Calculated properties

Q: What does LAK on r2SCAN geometries give for the metal atom (of those within 4 Å) whose 1s level changes most at an O vacancy (charge +2) in amorphous mixed oxide of indium, gallium and zinc in the atomic proportions 3:1:1 (remark: such values missed their lab check; a learned potential made the glass; some sites include a lasting rearrangement of the glass)?
A: The ⁶⁷Zn nuclear quadrupole coupling constant C_Q (mean absolute value, 5 sites with Zn in that position) is 42.4 MHz, the smallest magnitude of C_Q = e²qQ/h for ⁶⁷Zn among 5 sites where the species is Zn is 22.3 MHz, the ⁶⁷Zn NMR quadrupolar coupling magnitude abs(C_Q), highest of 5 Zn sites is 52.6 MHz and the standard deviation (1σ) of the magnitude of the ⁶⁷Zn quadrupolar coupling constant C_Q over 5 Zn sites is 11.9 MHz.

Task: estimate the LAK on r2SCAN geometries result for a metal with a share of the trapped electrons at interstitial H (charge -1; with two electrons trapped on metals) in amorphous InGaZnO4 (cooled at 270 K/ps) (remark: such values missed their lab check; a learned potential made the glass; most sites may ionize in a larger cell; some sites include a lasting rearrangement of the glass; most sites are probably less stable than at charge +1).
Answer: ⁶⁷Zn nuclear quadrupole coupling constant C_Q (mean absolute value, 7 sites with Zn in that position) 21.3 MHz, smallest magnitude of C_Q = e²qQ/h for ⁶⁷Zn among 7 sites where the species is Zn 9.4 MHz, ⁶⁷Zn NMR quadrupolar coupling magnitude abs(C_Q), highest of 7 Zn sites 29.3 MHz and standard deviation (1σ) of the magnitude of the ⁶⁷Zn quadrupolar coupling constant C_Q over 7 Zn sites 6.6 MHz

Q: What does r2SCAN give for a metal with a share of the trapped electrons at interstitial H (charge -1; with two electrons trapped on metals) in amorphous mixed oxide of indium, gallium and zinc in the atomic proportions 1:1:4 (remark: such values missed their lab check; a learned potential made the glass; most sites may ionize in a larger cell; some sites include a lasting rearrangement of the glass; most sites are probably less stable than at charge +1)?
A: The ⁶⁷Zn nuclear quadrupole coupling constant C_Q (mean absolute value, 9 sites with Zn in that position) is 18.8 MHz, the smallest magnitude of C_Q = e²qQ/h for ⁶⁷Zn among 9 sites where the species is Zn is 11.3 MHz, the ⁶⁷Zn NMR quadrupolar coupling magnitude abs(C_Q), highest of 9 Zn sites is 30.3 MHz and the standard deviation (1σ) of the magnitude of the ⁶⁷Zn quadrupolar coupling constant C_Q over 9 Zn sites is 6.7 MHz.

Task: estimate the HSE06 on r2SCAN geometries result for the nearest metal to an H on metal at an O vacancy holding one H (charge -1; with two electrons trapped on metals) in amorphous mixed oxide of indium, gallium and zinc in the atomic proportions 2:1:3 (remark: such values missed their lab check; a learned potential made the glass; some sites may ionize in a larger cell; some sites include a lasting rearrangement of the glass; most sites are probably less stable than at charge +1).
Answer: ⁶⁷Zn nuclear quadrupole coupling constant C_Q (mean absolute value, 5 sites with Zn in that position) 28.2 MHz, smallest magnitude of C_Q = e²qQ/h for ⁶⁷Zn among 5 sites where the species is Zn 23.1 MHz, ⁶⁷Zn NMR quadrupolar coupling magnitude abs(C_Q), highest of 5 Zn sites 39.6 MHz and standard deviation (1σ) of the magnitude of the ⁶⁷Zn quadrupolar coupling constant C_Q over 5 Zn sites 6.6 MHz

Q: What does HSE06 on r2SCAN geometries give for the nearest metal to an H on metal at an O vacancy holding one H (charge -1; with two electrons trapped on metals) in amorphous In-Ga-Zn oxide (In:Ga:Zn = 4:2:3) (remark: such values missed their lab check; a learned potential made the glass; most sites may ionize in a larger cell; most sites are probably less stable than at charge +1)?
A: The ⁶⁷Zn nuclear quadrupole coupling constant C_Q (mean absolute value, 5 sites with Zn in that position) is 21.0 MHz, the smallest magnitude of C_Q = e²qQ/h for ⁶⁷Zn among 5 sites where the species is Zn is 15.4 MHz, the ⁶⁷Zn NMR quadrupolar coupling magnitude abs(C_Q), highest of 5 Zn sites is 26.4 MHz and the standard deviation (1σ) of the magnitude of the ⁶⁷Zn quadrupolar coupling constant C_Q over 5 Zn sites is 4.8 MHz.

Task: estimate the r2SCAN result for the nearest metal to an H on metal at an O vacancy holding one H (charge -1; with two electrons trapped on metals) in amorphous In-Ga-Zn oxide (In:Ga:Zn = 5:1:6) (remark: such values missed their lab check; a learned potential made the glass; most sites may ionize in a larger cell; some sites include a lasting rearrangement of the glass; most sites are probably less stable than at charge +1).
Answer: ⁶⁷Zn nuclear quadrupole coupling constant C_Q (mean absolute value, 4 sites with Zn in that position) 18.8 MHz, smallest magnitude of C_Q = e²qQ/h for ⁶⁷Zn among 4 sites where the species is Zn 12.0 MHz, ⁶⁷Zn NMR quadrupolar coupling magnitude abs(C_Q), highest of 4 Zn sites 24.1 MHz and standard deviation (1σ) of the magnitude of the ⁶⁷Zn quadrupolar coupling constant C_Q over 4 Zn sites 5.0 MHz

Q: What does HSE06 on r2SCAN geometries give for the nearest metal to an H on metal at an O vacancy holding one H (charge -1; with two electrons trapped on metals) in amorphous In-Zn mixed oxide with a molar In-to-Zn ratio of 1:5 (remark: such values missed their lab check; a learned potential made the glass; most sites may ionize in a larger cell; most sites are probably less stable than at charge +1)?
A: The ⁶⁷Zn nuclear quadrupole coupling constant C_Q (mean absolute value, 4 sites with Zn in that position) is 13.6 MHz, the smallest magnitude of C_Q = e²qQ/h for ⁶⁷Zn among 4 sites where the species is Zn is 12.6 MHz, the ⁶⁷Zn NMR quadrupolar coupling magnitude abs(C_Q), highest of 4 Zn sites is 15.0 MHz and the standard deviation (1σ) of the magnitude of the ⁶⁷Zn quadrupolar coupling constant C_Q over 4 Zn sites is 1.1 MHz.

Q: What does r2SCAN give for the nearest metal to an H on metal at interstitial H (charge -1) in amorphous mixed oxide of indium, gallium and zinc in the atomic proportions 4:1:1 (remark: such values missed their lab check; a learned potential made the glass; some sites include a lasting rearrangement of the glass; most sites probably have a lower form)?
A: The ⁶⁷Zn nuclear quadrupole coupling constant C_Q (mean absolute value, 5 sites with Zn in that position) is 22.2 MHz, the smallest magnitude of C_Q = e²qQ/h for ⁶⁷Zn among 5 sites where the species is Zn is 17.9 MHz, the ⁶⁷Zn NMR quadrupolar coupling magnitude abs(C_Q), highest of 5 Zn sites is 31.5 MHz and the standard deviation (1σ) of the magnitude of the ⁶⁷Zn quadrupolar coupling constant C_Q over 5 Zn sites is 5.7 MHz.

Q: What does LAK on r2SCAN geometries give for the metal atom (of those within 4 Å) whose 1s level changes most at an O vacancy (charge +2) in amorphous mixed oxide of indium, gallium and zinc in the atomic proportions 1:3:2 (remark: such values missed their lab check; a learned potential made the glass; most sites include a lasting rearrangement of the glass)?
A: The ⁶⁷Zn nuclear quadrupole coupling constant C_Q (mean absolute value, 9 sites with Zn in that position) is 34.8 MHz, the smallest magnitude of C_Q = e²qQ/h for ⁶⁷Zn among 9 sites where the species is Zn is 8.6 MHz, the ⁶⁷Zn NMR quadrupolar coupling magnitude abs(C_Q), highest of 9 Zn sites is 53.9 MHz, the standard deviation (1σ) of the magnitude of the ⁶⁷Zn quadrupolar coupling constant C_Q over 9 Zn sites is 16.7 MHz, the size of the quadrupole coupling C_Q of ⁶⁷Zn (mean over the 3 sites where it's bonded to 3 O) is 51.3 MHz and the size of the quadrupole coupling C_Q of ⁶⁷Zn (mean over the 4 sites where it's bonded to 4 O) is 21.2 MHz.

Task: estimate the HSE06 on r2SCAN geometries result for the metal atom (of those within 4 Å) whose 1s level changes most at interstitial H (charge +1) in amorphous In-Zn mixed oxide with a molar In-to-Zn ratio of 2:1 (remark: such values missed their lab check; a learned potential made the glass; some sites include a lasting rearrangement of the glass).
Answer: ⁶⁷Zn nuclear quadrupole coupling constant C_Q (mean absolute value, 4 sites with Zn in that position) 16.3 MHz, smallest magnitude of C_Q = e²qQ/h for ⁶⁷Zn among 4 sites where the species is Zn 12.0 MHz, ⁶⁷Zn NMR quadrupolar coupling magnitude abs(C_Q), highest of 4 Zn sites 20.3 MHz and standard deviation (1σ) of the magnitude of the ⁶⁷Zn quadrupolar coupling constant C_Q over 4 Zn sites 3.4 MHz

Q: What does r2SCAN give for the nearest metal to an H on metal at interstitial H (charge -1) in amorphous mixed oxide of indium, gallium and zinc in the atomic proportions 1:3:6 (remark: such values missed their lab check; a learned potential made the glass; some sites include a lasting rearrangement of the glass; most sites probably have a lower form)?
A: The ⁶⁷Zn nuclear quadrupole coupling constant C_Q (mean absolute value, 9 sites with Zn in that position) is 17.2 MHz, the smallest magnitude of C_Q = e²qQ/h for ⁶⁷Zn among 9 sites where the species is Zn is 10.8 MHz, the ⁶⁷Zn NMR quadrupolar coupling magnitude abs(C_Q), highest of 9 Zn sites is 27.9 MHz, the standard deviation (1σ) of the magnitude of the ⁶⁷Zn quadrupolar coupling constant C_Q over 9 Zn sites is 5.3 MHz, the arithmetic mean of the unsigned ⁷¹Ga quadrupole couplings C_Q (eQV_zz/h) at 7 such gallium sites is 19.9 MHz and the smallest magnitude of the ⁷¹Ga quadrupole coupling constant C_Q over 7 sites where the metal is Ga is 13.5 MHz.

Q: What does LAK on r2SCAN geometries give for the metal atom (of those within 4 Å) whose 1s level changes most at an O vacancy (charge +2) in amorphous In-Zn mixed oxide with a molar In-to-Zn ratio of 1:3 (remark: such values missed their lab check; a learned potential made the glass; some sites include a lasting rearrangement of the glass)?
A: The ⁶⁷Zn nuclear quadrupole coupling constant C_Q (mean absolute value, 15 sites with Zn in that position) is 38.0 MHz, the smallest magnitude of C_Q = e²qQ/h for ⁶⁷Zn among 15 sites where the species is Zn is 14.8 MHz, the ⁶⁷Zn NMR quadrupolar coupling magnitude abs(C_Q), highest of 15 Zn sites is 58.4 MHz, the standard deviation (1σ) of the magnitude of the ⁶⁷Zn quadrupolar coupling constant C_Q over 15 Zn sites is 16.7 MHz, the size of the quadrupole coupling C_Q of ⁶⁷Zn (mean over the 7 sites where it's bonded to 3 O) is 54.4 MHz and the size of the quadrupole coupling C_Q of ⁶⁷Zn (mean over the 8 sites where it's bonded to 4 O) is 23.7 MHz.